Relaxed structures from a DFT study of the etch step *RuF + *F → RuF2(g) (the Ru is an adatom, and takes F from the terrace) on RuAl(110) with 1.0 F per nm² on its terrace

They can include metastable forms and reference structures, such as a clean host or a free molecule. Learned potentials proposed many of the starting structures, and made any amorphous part.

A slab (Al32F2Ru33), relaxed in r2SCAN+rVV10 with the first 32 atoms held:
67
Lattice="11.9071 0 0 -5.9535 8.4196 0 0 0 22.5" pbc="T T F"
Al 1.488 0 6
Al 4.465 0 6
Al 7.442 0 6
Al 10.419 0 6
Ru 0 2.105 6
Ru 2.977 2.105 6
Ru 5.954 2.105 6
Ru 8.93 2.105 6
Al -1.488 4.21 6
Al 1.488 4.21 6
Al 4.465 4.21 6
Al 7.442 4.21 6
Ru -2.977 6.315 6
Ru 0 6.315 6
Ru 2.977 6.315 6
Ru 5.954 6.315 6
Ru 0 0 8.105
Ru 2.977 0 8.105
Ru 5.954 0 8.105
Ru 8.93 0 8.105
Al -1.488 2.105 8.105
Al 1.488 2.105 8.105
Al 4.465 2.105 8.105
Al 7.442 2.105 8.105
Ru -2.977 4.21 8.105
Ru 0 4.21 8.105
Ru 2.977 4.21 8.105
Ru 5.954 4.21 8.105
Al -4.465 6.315 8.105
Al -1.488 6.315 8.105
Al 1.488 6.315 8.105
Al 4.465 6.315 8.105
Al -1.545 4.222 10.122
Al 1.488 4.209 10.146
Al 4.522 4.222 10.122
Al 1.488 0.001 10.193
Al 4.48 0.007 10.198
Al 7.442 0.018 10.175
Al 10.404 0.007 10.198
Ru 0.005 2.125 10.243
Ru 2.971 2.125 10.244
Ru 5.955 2.105 10.184
Ru 8.929 2.104 10.184
Al 7.442 4.221 10.21
Ru -2.979 6.33 10.187
Ru 5.956 6.33 10.187
Ru 0.02 6.303 10.254
Ru 2.956 6.303 10.254
Ru 6.027 0.046 12.286
Ru 8.857 0.047 12.285
Al 4.506 2.019 12.288
Al 10.378 2.019 12.288
Al 7.442 2.208 12.259
Ru -0.066 4.134 12.261
Ru 3.043 4.134 12.261
Ru -2.925 4.216 12.293
Ru 5.902 4.216 12.293
Al -1.468 6.315 12.29
Al 4.444 6.315 12.29
Al 7.442 6.257 12.303
Ru -2.964 8.339 12.285
Ru 5.941 8.339 12.285
Al 1.488 1.933 12.371
Al 1.488 6.158 12.417
F 1.488 7.255 13.804
Ru 1.488 3.875 13.979
F 1.492 3.517 15.807

A slab (Al32F2Ru33, net moment 0.7 μB), relaxed in r2SCAN+rVV10 with the first 32 atoms held:
67
Lattice="11.9071 0 0 -5.9535 8.4196 0 0 0 22.5" pbc="T T F"
Al 1.488 0 6
Al 4.465 0 6
Al 7.442 0 6
Al 10.419 0 6
Ru 0 2.105 6
Ru 2.977 2.105 6
Ru 5.954 2.105 6
Ru 8.93 2.105 6
Al -1.488 4.21 6
Al 1.488 4.21 6
Al 4.465 4.21 6
Al 7.442 4.21 6
Ru -2.977 6.315 6
Ru 0 6.315 6
Ru 2.977 6.315 6
Ru 5.954 6.315 6
Ru 0 0 8.105
Ru 2.977 0 8.105
Ru 5.954 0 8.105
Ru 8.93 0 8.105
Al -1.488 2.105 8.105
Al 1.488 2.105 8.105
Al 4.465 2.105 8.105
Al 7.442 2.105 8.105
Ru -2.977 4.21 8.105
Ru 0 4.21 8.105
Ru 2.977 4.21 8.105
Ru 5.954 4.21 8.105
Al -4.465 6.315 8.105
Al -1.488 6.315 8.105
Al 1.488 6.315 8.105
Al 4.465 6.315 8.105
Al -1.543 4.22 10.12
Al 4.52 4.22 10.12
Al 1.488 0.001 10.185
Al 4.479 0.005 10.195
Al 7.442 0.016 10.176
Al 10.405 0.005 10.195
Ru 0.007 2.122 10.24
Ru 2.969 2.122 10.24
Ru 5.955 2.103 10.186
Ru 8.929 2.103 10.186
Al 1.488 4.207 10.156
Al 7.442 4.22 10.21
Ru -2.978 6.33 10.189
Ru 5.955 6.33 10.189
Ru 0.021 6.303 10.258
Ru 2.956 6.303 10.258
Ru 6.015 0.053 12.29
Ru 8.868 0.053 12.291
Al 4.502 2.028 12.287
Al 10.382 2.027 12.287
Al 7.442 2.21 12.259
Ru -0.083 4.146 12.267
Ru 3.059 4.146 12.267
Ru -2.922 4.218 12.295
Ru 5.899 4.218 12.295
Al -1.478 6.328 12.291
Al 4.455 6.328 12.291
Al 7.442 6.259 12.299
Ru -2.975 8.357 12.284
Ru 5.952 8.357 12.284
Al 1.488 1.973 12.37
Al 1.488 6.156 12.421
F 1.488 7.286 13.786
Ru 1.488 3.912 13.995
F 1.488 3.67 15.847

A slab (Al32F2Ru33), relaxed in r2SCAN+rVV10 with the first 32 atoms held:
67
Lattice="11.9071 0 0 -5.9535 8.4196 0 0 0 22.5" pbc="T T F"
Al 1.488 0 6
Al 4.465 0 6
Al 7.442 0 6
Al 10.419 0 6
Ru 0 2.105 6
Ru 2.977 2.105 6
Ru 5.954 2.105 6
Ru 8.93 2.105 6
Al -1.488 4.21 6
Al 1.488 4.21 6
Al 4.465 4.21 6
Al 7.442 4.21 6
Ru -2.977 6.315 6
Ru 0 6.315 6
Ru 2.977 6.315 6
Ru 5.954 6.315 6
Ru 0 0 8.105
Ru 2.977 0 8.105
Ru 5.954 0 8.105
Ru 8.93 0 8.105
Al -1.488 2.105 8.105
Al 1.488 2.105 8.105
Al 4.465 2.105 8.105
Al 7.442 2.105 8.105
Ru -2.977 4.21 8.105
Ru 0 4.21 8.105
Ru 2.977 4.21 8.105
Ru 5.954 4.21 8.105
Al -4.465 6.315 8.105
Al -1.488 6.315 8.105
Al 1.488 6.315 8.105
Al 4.465 6.315 8.105
Al 1.413 4.202 10.129
Al 4.473 4.218 10.13
Al 7.509 4.215 10.124
Al 1.49 0 10.187
Al 4.477 0.012 10.198
Al 7.447 0.014 10.178
Ru -0.004 2.086 10.183
Ru 2.985 2.122 10.242
Ru 5.947 2.131 10.234
Ru 8.938 2.098 10.181
Al -1.492 4.214 10.189
Ru -2.969 6.332 10.182
Ru 0.004 6.334 10.21
Ru 5.952 6.298 10.238
Al 4.452 8.416 10.2
Ru 2.962 6.292 10.292
Ru 2.962 4.16 12.219
Ru 6.001 4.233 12.238
Ru 0.014 0.028 12.285
Ru 6.011 0.044 12.28
Ru 8.861 0.042 12.305
Al 1.477 2.088 12.297
Al 10.365 2.06 12.281
Al 7.471 2.173 12.263
Ru -0.059 4.138 12.286
Ru -2.959 4.231 12.289
Al 1.427 6.138 12.35
Al -4.441 6.334 12.292
Al -1.479 6.321 12.279
Ru -2.977 8.401 12.284
Al 4.501 2.027 12.403
Al 4.485 6.4 12.386
F 1.63 7.16 13.772
Ru 4.452 4.257 13.969
F 4.459 4.498 15.814

A slab (Al32F2Ru33), relaxed in r2SCAN+rVV10 with the first 32 atoms held:
67
Lattice="11.9071 0 0 -5.9535 8.4196 0 0 0 22.5" pbc="T T F"
Al 1.488 0 6
Al 4.465 0 6
Al 7.442 0 6
Al 10.419 0 6
Ru 0 2.105 6
Ru 2.977 2.105 6
Ru 5.954 2.105 6
Ru 8.93 2.105 6
Al -1.488 4.21 6
Al 1.488 4.21 6
Al 4.465 4.21 6
Al 7.442 4.21 6
Ru -2.977 6.315 6
Ru 0 6.315 6
Ru 2.977 6.315 6
Ru 5.954 6.315 6
Ru 0 0 8.105
Ru 2.977 0 8.105
Ru 5.954 0 8.105
Ru 8.93 0 8.105
Al -1.488 2.105 8.105
Al 1.488 2.105 8.105
Al 4.465 2.105 8.105
Al 7.442 2.105 8.105
Ru -2.977 4.21 8.105
Ru 0 4.21 8.105
Ru 2.977 4.21 8.105
Ru 5.954 4.21 8.105
Al -4.465 6.315 8.105
Al -1.488 6.315 8.105
Al 1.488 6.315 8.105
Al 4.465 6.315 8.105
Al 1.433 4.221 10.124
Al 4.465 4.209 10.148
Al 7.497 4.222 10.124
Al 1.474 0.007 10.197
Al 4.465 0 10.194
Al 7.457 0.007 10.197
Al 10.418 0.018 10.176
Ru -0.002 2.105 10.183
Ru 2.983 2.124 10.243
Ru 5.947 2.124 10.243
Ru 8.932 2.105 10.184
Al -1.488 4.221 10.209
Ru -2.975 6.33 10.187
Ru -0.002 6.33 10.187
Ru 2.997 6.303 10.252
Ru 5.933 6.304 10.252
Ru 9 0.046 12.287
Ru 11.839 0.046 12.286
Al 1.448 2.023 12.287
Al 7.483 2.022 12.287
Al -1.488 2.204 12.258
Ru 2.914 4.134 12.262
Ru 6.017 4.134 12.262
Ru 0.048 4.216 12.292
Ru 8.883 4.216 12.292
Al -1.489 6.261 12.303
Al 1.509 6.311 12.289
Al 7.421 6.311 12.29
Ru -2.993 8.34 12.283
Ru 0.016 8.339 12.283
Al 4.465 1.93 12.372
Al 4.466 6.156 12.411
F 4.456 7.257 13.796
Ru 4.465 3.868 13.982
F 4.469 3.518 15.811

A slab (Al32F2Ru33, net moment 0.7 μB), relaxed in r2SCAN+rVV10 with the first 32 atoms held:
67
Lattice="11.9071 0 0 -5.9535 8.4196 0 0 0 22.5" pbc="T T F"
Al 1.488 0 6
Al 4.465 0 6
Al 7.442 0 6
Al 10.419 0 6
Ru 0 2.105 6
Ru 2.977 2.105 6
Ru 5.954 2.105 6
Ru 8.93 2.105 6
Al -1.488 4.21 6
Al 1.488 4.21 6
Al 4.465 4.21 6
Al 7.442 4.21 6
Ru -2.977 6.315 6
Ru 0 6.315 6
Ru 2.977 6.315 6
Ru 5.954 6.315 6
Ru 0 0 8.105
Ru 2.977 0 8.105
Ru 5.954 0 8.105
Ru 8.93 0 8.105
Al -1.488 2.105 8.105
Al 1.488 2.105 8.105
Al 4.465 2.105 8.105
Al 7.442 2.105 8.105
Ru -2.977 4.21 8.105
Ru 0 4.21 8.105
Ru 2.977 4.21 8.105
Ru 5.954 4.21 8.105
Al -4.465 6.315 8.105
Al -1.488 6.315 8.105
Al 1.488 6.315 8.105
Al 4.465 6.315 8.105
Al 1.434 4.219 10.121
Al 7.496 4.219 10.121
Al 1.474 0.005 10.195
Al 4.465 0.001 10.185
Al 7.456 0.005 10.194
Al 10.419 0.016 10.176
Ru -0.002 2.103 10.186
Ru 2.984 2.121 10.24
Ru 5.946 2.121 10.24
Ru 8.932 2.103 10.186
Al -1.488 4.22 10.209
Al 4.465 4.206 10.156
Ru -2.976 6.329 10.189
Ru -0.001 6.329 10.189
Ru 2.998 6.303 10.258
Ru 5.932 6.303 10.258
Ru 8.991 0.053 12.29
Ru 11.846 0.054 12.29
Al 1.452 2.029 12.286
Al 7.478 2.029 12.286
Al -1.489 2.21 12.259
Ru 2.896 4.146 12.267
Ru 6.035 4.147 12.267
Ru 0.053 4.218 12.296
Ru 8.877 4.218 12.295
Al -1.488 6.259 12.299
Al 1.499 6.327 12.291
Al 7.431 6.328 12.291
Ru -2.979 8.357 12.283
Ru 0.002 8.357 12.283
Al 4.465 1.973 12.371
Al 4.464 6.157 12.421
F 4.465 7.288 13.785
Ru 4.466 3.912 13.996
F 4.466 3.704 15.852

A slab (Al32F2Ru33, net moment 0.1 μB), relaxed in r2SCAN+rVV10 with the first 32 atoms held:
67
Lattice="11.9071 0 0 -5.9535 8.4196 0 0 0 22.5" pbc="T T F"
Al 1.488 0 6
Al 4.465 0 6
Al 7.442 0 6
Al 10.419 0 6
Ru 0 2.105 6
Ru 2.977 2.105 6
Ru 5.954 2.105 6
Ru 8.93 2.105 6
Al -1.488 4.21 6
Al 1.488 4.21 6
Al 4.465 4.21 6
Al 7.442 4.21 6
Ru -2.977 6.315 6
Ru 0 6.315 6
Ru 2.977 6.315 6
Ru 5.954 6.315 6
Ru 0 0 8.105
Ru 2.977 0 8.105
Ru 5.954 0 8.105
Ru 8.93 0 8.105
Al -1.488 2.105 8.105
Al 1.488 2.105 8.105
Al 4.465 2.105 8.105
Al 7.442 2.105 8.105
Ru -2.977 4.21 8.105
Ru 0 4.21 8.105
Ru 2.977 4.21 8.105
Ru 5.954 4.21 8.105
Al -4.465 6.315 8.105
Al -1.488 6.315 8.105
Al 1.488 6.315 8.105
Al 4.465 6.315 8.105
Al -1.524 4.21 10.134
Al 4.5 4.21 10.134
Al 4.465 0 10.174
Al 7.442 0.006 10.178
Al 10.419 0 10.174
Ru 0.022 2.118 10.241
Ru 2.955 2.117 10.24
Ru 5.955 2.099 10.187
Ru 8.929 2.099 10.187
Al 1.489 4.21 10.168
Al 7.442 4.21 10.211
Ru -2.978 6.32 10.187
Ru 0.022 6.302 10.241
Ru 2.955 6.303 10.241
Ru 5.955 6.32 10.187
Al -4.465 8.413 10.178
Ru 5.95 0.068 12.265
Ru 8.933 0.068 12.265
Al -1.469 2.088 12.283
Al 4.446 2.088 12.283
Al 7.442 2.183 12.297
Ru -2.91 4.21 12.286
Ru -0.035 4.21 12.297
Ru 3.012 4.21 12.296
Ru 5.887 4.21 12.286
Al 7.442 6.237 12.297
Al -1.469 6.332 12.283
Al 4.446 6.332 12.283
Ru -2.974 8.352 12.264
Ru 5.951 8.352 12.265
Al 1.489 1.974 12.447
Al 1.489 6.445 12.447
Ru 1.488 4.21 14.124
F 1.489 2.178 14.285
F 1.489 6.242 14.285

A slab (Al32F2Ru33, net moment 1.2 μB), relaxed in r2SCAN+rVV10 with the first 32 atoms held:
67
Lattice="11.9071 0 0 -5.9535 8.4196 0 0 0 22.5" pbc="T T F"
Al 1.488 0 6
Al 4.465 0 6
Al 7.442 0 6
Al 10.419 0 6
Ru 0 2.105 6
Ru 2.977 2.105 6
Ru 5.954 2.105 6
Ru 8.93 2.105 6
Al -1.488 4.21 6
Al 1.488 4.21 6
Al 4.465 4.21 6
Al 7.442 4.21 6
Ru -2.977 6.315 6
Ru 0 6.315 6
Ru 2.977 6.315 6
Ru 5.954 6.315 6
Ru 0 0 8.105
Ru 2.977 0 8.105
Ru 5.954 0 8.105
Ru 8.93 0 8.105
Al -1.488 2.105 8.105
Al 1.488 2.105 8.105
Al 4.465 2.105 8.105
Al 7.442 2.105 8.105
Ru -2.977 4.21 8.105
Ru 0 4.21 8.105
Ru 2.977 4.21 8.105
Ru 5.954 4.21 8.105
Al -4.465 6.315 8.105
Al -1.488 6.315 8.105
Al 1.488 6.315 8.105
Al 4.465 6.315 8.105
Al -1.519 4.196 10.123
Al 4.472 0.013 10.17
Al 7.443 0.001 10.174
Ru 0.008 2.107 10.195
Ru 2.973 2.117 10.195
Ru 5.955 2.111 10.199
Ru 8.927 2.099 10.181
Al 1.516 4.225 10.196
Al 4.454 4.219 10.223
Al 7.438 4.214 10.202
Ru -2.958 6.326 10.239
Ru 2.985 6.312 10.192
Ru 5.963 6.315 10.192
Al -4.468 8.413 10.17
Al 4.471 8.419 10.187
Ru -0.037 6.299 10.268
Al 1.538 6.462 12.216
Ru 5.955 0.133 12.257
Ru 8.945 0.06 12.28
Al 1.499 2.052 12.253
Al 10.426 2.064 12.276
Al 4.417 2.153 12.279
Al 7.48 2.188 12.299
Ru -0.043 4.13 12.267
Ru -2.898 4.236 12.254
Ru 5.94 4.212 12.298
Al 4.464 6.319 12.266
Al 7.447 6.268 12.321
Ru -5.932 8.389 12.283
Ru -2.97 8.391 12.25
Ru 2.914 4.254 12.446
Al -1.421 6.358 12.547
Ru 0.923 5.095 14.127
F -0.763 6.378 14.268
F 2.497 4 14.588

A slab (Al32F2Ru33, net moment 0.9 μB), relaxed in r2SCAN+rVV10 with the first 32 atoms held:
67
Lattice="11.9071 0 0 -5.9535 8.4196 0 0 0 22.5" pbc="T T F"
Al 1.488 0 6
Al 4.465 0 6
Al 7.442 0 6
Al 10.419 0 6
Ru 0 2.105 6
Ru 2.977 2.105 6
Ru 5.954 2.105 6
Ru 8.93 2.105 6
Al -1.488 4.21 6
Al 1.488 4.21 6
Al 4.465 4.21 6
Al 7.442 4.21 6
Ru -2.977 6.315 6
Ru 0 6.315 6
Ru 2.977 6.315 6
Ru 5.954 6.315 6
Ru 0 0 8.105
Ru 2.977 0 8.105
Ru 5.954 0 8.105
Ru 8.93 0 8.105
Al -1.488 2.105 8.105
Al 1.488 2.105 8.105
Al 4.465 2.105 8.105
Al 7.442 2.105 8.105
Ru -2.977 4.21 8.105
Ru 0 4.21 8.105
Ru 2.977 4.21 8.105
Ru 5.954 4.21 8.105
Al -4.465 6.315 8.105
Al -1.488 6.315 8.105
Al 1.488 6.315 8.105
Al 4.465 6.315 8.105
Al 1.455 4.223 10.124
Al 7.448 0.001 10.186
Al 10.419 0.009 10.171
Ru 0.018 2.095 10.23
Ru 5.962 2.106 10.193
Ru 8.938 2.105 10.193
Al -1.49 4.204 10.203
Al 4.493 4.194 10.196
Al 7.43 4.201 10.224
Ru -2.976 6.307 10.198
Ru -0.003 6.321 10.181
Ru 2.986 6.313 10.195
Ru 5.949 6.302 10.195
Al -4.459 8.407 10.174
Al -1.489 8.418 10.174
Ru 2.94 2.122 10.268
Al 4.514 1.958 12.216
Ru 0.005 0.021 12.256
Ru 8.952 0.032 12.281
Al 7.44 2.102 12.267
Al -1.476 2.152 12.315
Ru 0.078 4.192 12.259
Ru 8.918 4.206 12.298
Ru 2.931 4.292 12.266
Al -1.454 6.236 12.299
Al 7.395 6.265 12.28
Al 1.496 6.359 12.277
Al 4.475 6.366 12.253
Ru -2.978 8.289 12.26
Ru 0.015 8.361 12.28
Ru 5.889 4.165 12.447
Al 1.547 2.063 12.536
Ru 3.89 3.325 14.125
F 2.203 2.042 14.259
F 5.465 4.417 14.587
